DFT results

compound, functional, remark, rate per path of hopping in the easiest direction (25 °C) [s⁻¹], rate per path of hopping in the easiest direction (100 °C) [s⁻¹], rate per path of hopping in the easiest direction (250 °C) [s⁻¹], rate per path of hopping in the easiest direction (400 °C) [s⁻¹]
"adsorbed Cu monomer on compressively strained Ni(111) (1.5%, biaxial)", transition-state theory on r2SCAN+rVV10 with RPBE's prefactor, "not checked against measurements; only a scale, as the barrier is under 3 kT", 9.2e+10, 1.7e+11, 3.2e+11, 4.7e+11
Cr adatom on Ir(111), transition-state theory on RPBE with r2SCAN+rVV10's prefactor, the same calculation in r2SCAN+rVV10 missed its lab check on barriers, 1.8e+09, 7.8e+09, 4e+10, 1e+11
Cu self-adatom on Cu(111), transition-state theory on RPBE with r2SCAN+rVV10's prefactor, "the same calculation in r2SCAN+rVV10 missed its lab check on barriers; only a scale, as the barrier is under 3 kT", 2.6e+11, 4e+11, 6.3e+11, 8.1e+11
Mo adatom on Pt(111), transition-state theory on PBEsol with r2SCAN+rVV10's prefactor, the same calculation in r2SCAN+rVV10 missed its lab check on barriers, 580000, 1.6e+07, 7.1e+08, 5.8e+09
a single Ir adatom on Ti(0001) under 3% of biaxial tension, transition-state theory on r2SCAN+rVV10 with PBEsol's prefactor, not checked against measurements, 1.1e+09, 5.2e+09, 3e+10, 8e+10
"a single F adatom on bare θ-TaN(0001), ending in Ta", transition-state theory on r2SCAN+rVV10 with rev-vdW-DF2's prefactor, this method missed its lab check on barriers; the slab's magnetism may be an artefact, 370, 42000, 9.2e+06, 1.8e+08
Au adatom on Co(0001), transition-state theory on RPBE, "the same calculation in r2SCAN+rVV10 missed its lab check on barriers; only a scale, as the barrier is under 3 kT", 5.5e+10, 9.8e+10, 1.9e+11, 2.7e+11
isolated Cu adatom on Ru(0001) with 25% Au in the top layer, transition-state theory on PBEsol with r2SCAN+rVV10's prefactor, not checked against measurements; the added element's arrangement is assumed, 660000, 1.3e+07, 3.9e+08, 2.5e+09